Simulation summary

With AMSET without the carriers' screening of phonons (r²SCAN's bands fitted to HSE06's, with spin-orbit coupling), we obtain for orthorhombic In4SnTe7 (space group No. 31) a μ_e (AMSET, 300 K) of 64 cm²/Vs, a (S²σ)_max (n-type, T = 300 K, AMSET) of 3.6 μW/(cm K²), a Seebeck coefficient calculated with AMSET at 300 K and an electron concentration of 10¹⁹ cm⁻³ of -214 uV/K, a ZT at optimal n-type doping (T = 300 K, assumed κ_L) of 0.10, an AMSET-calculated n-type mobility at 300 K along the axis with the second-highest mobility of 48 cm²/Vs and an intrinsic electron–polar-phonon scattering rate at 300 K of 51.3 per ps.